First-principles data

## CdHgSTe [R3m], N substituting for S, 1 in 7
GGA-PBE results
calculated E$_{gap}$ (HOMO-LUMO): 0.000 eV

## ordered Mg$_{0.5}$Cd$_{0.5}$S, slab model of the (11$\bar{2}$0) surface, film thickness ~8 Å, {110}-oriented with respect to the parent cubic axes, Se in place of the outermost S
GGA-PBEsol results
electron affinity χ: 3.95 eV